First-principles data

HSE06 run on monoclinic Ga2O3, pair made of Zr replacing Ga and Li replacing Ga, charge +1, spin 1, on the Ga site with 4 O at a mean 1.84 Å and the Ga site with 6 O at a mean 2.00 Å, about C1 symmetry, nucleus: O with 1 Li at 1.95 Å and 2 Ga at 2.01 to 2.02 Å, with the most spin finished: isotropic hyperfine interaction with the oxygen-17 nucleus = -24.2 MHz, uniaxial hyperfine constant b of the oxygen-17 nucleus (A∥ = a + 2b) = -67.2 MHz, quadrupolar coupling constant χ of oxygen-17 = -14.8 MHz, quadrupolar asymmetry parameter η_Q = 0.21, local spin population from Voronoi analysis = 0.924 electrons, s-orbital spin population in the atom's PAW sphere = 0.013 electrons
DD-PBE0 on HSE06 geometries run on HfZrO4 (Pc, monoclinic), pair made of W replacing Hf and Al replacing Zr, polar orthorhombic phase, Hf and Zr in alternate (001) planes, charge 0, spin 1/2, about C1 symmetry, nucleus: O with 1 W at 1.97 Å, 1 Hf at 2.19 Å and 1 Zr at 2.26 Å, 1.97 Å from the atom with the most spin finished: isotropic hyperfine interaction with the oxygen-17 nucleus = 1.01 MHz, uniaxial hyperfine constant b of the oxygen-17 nucleus (A∥ = a + 2b) = -5.66 MHz, quadrupolar coupling constant χ of oxygen-17 = 2.96 MHz, local spin population from Voronoi analysis = 0.041 electrons
r2SCAN on HSE06 geometries run on α-quartz SiO2, pair made of Li at an interstitial site and N replacing O, charge +1, spin 1/2, about C1 symmetry, nucleus: O with 2 Si at 1.59 to 1.62 Å, 2.75 Å from the atom with the most spin (remark: in a test radical the isotropic part was over 25% off the all-electron value) finished: isotropic hyperfine interaction with the oxygen-17 nucleus = -2.09 MHz, uniaxial hyperfine constant b of the oxygen-17 nucleus (A∥ = a + 2b) = -6.09 MHz
HSE06 run on monoclinic HfO2 (P21/c), La on Hf's site next to Zr on Hf's site, charge +1, spin 1, about C1 symmetry, nucleus: O with 1 O at 2.10 Å and 4 Hf at 2.20 to 2.45 Å, 4.9 Å from the atom with the most spin finished: isotropic hyperfine interaction with the oxygen-17 nucleus = -37.4 MHz, uniaxial hyperfine constant b of the oxygen-17 nucleus (A∥ = a + 2b) = -36.2 MHz, quadrupolar coupling constant χ of oxygen-17 = -7.07 MHz, quadrupolar asymmetry parameter η_Q = 0.06, local spin population from Voronoi analysis = 0.444 electrons, s-orbital spin population in the atom's PAW sphere = 0.012 electrons
DD-PBE0 on HSE06 geometries run on monoclinic ZrO2 (P21/c), N on O's site next to N on O's site, charge -1, spin 1/2, on the O site with 4 Zr at a mean 2.21 Å and the O site with 4 Zr at a mean 2.21 Å, about Ci symmetry, nucleus: O with 3 Zr at 2.05 to 2.17 Å, 3.01 Å from the atom with the most spin, mean of 2 alike (remark: this charge is never the stable one) finished: isotropic hyperfine interaction with the oxygen-17 nucleus = -1.73 MHz, uniaxial hyperfine constant b of the oxygen-17 nucleus (A∥ = a + 2b) = -1.89 MHz, quadrupolar coupling constant χ of oxygen-17 = -0.62 MHz, local spin population from Voronoi analysis = 0.012 electrons
HSE06 run on hexagonal La2O3 (P-3m1, trigonal), Cr replacing La, charge -1, spin 2, about C1 symmetry, nucleus: O with 3 La at 2.27 to 2.34 Å, 3.29 Å from the atom with the most spin finished: isotropic hyperfine interaction with the oxygen-17 nucleus = -1.53 MHz, uniaxial hyperfine constant b of the oxygen-17 nucleus (A∥ = a + 2b) = -0.49 MHz, quadrupolar coupling constant χ of oxygen-17 = 1.03 MHz, quadrupolar asymmetry parameter η_Q = 0.83, local spin population from Voronoi analysis = 0.013 electrons, s-orbital spin population in the atom's PAW sphere = 0.001 electrons
r2SCAN on HSE06 geometries run on MgO (Fm-3m), N on O's site next to Na on Mg's site, charge +3, spin 1/2, about C1 symmetry, nucleus: O with 6 Mg at 1.89 to 2.22 Å, 2.98 Å from the atom with the most spin (remark: in a test radical the isotropic part was over 25% off the all-electron value) finished: isotropic hyperfine interaction with the oxygen-17 nucleus = -1.20 MHz, uniaxial hyperfine constant b of the oxygen-17 nucleus (A∥ = a + 2b) = -1.58 MHz
DD-PBE0 on HSE06 geometries run on rutile SnO2, Zn replacing Sn, charge +1, spin 3/2, about Cs symmetry, nucleus: O with 2 Sn at 2.18 to 2.19 Å and 1 Zn at 2.28 Å, 2.88 Å from the atom with the most spin (remark: a lower, rearranged state exists) finished: isotropic hyperfine interaction with the oxygen-17 nucleus = -16.4 MHz, uniaxial hyperfine constant b of the oxygen-17 nucleus (A∥ = a + 2b) = -44.0 MHz, quadrupolar coupling constant χ of oxygen-17 = -13.7 MHz, local spin population from Voronoi analysis = 0.928 electrons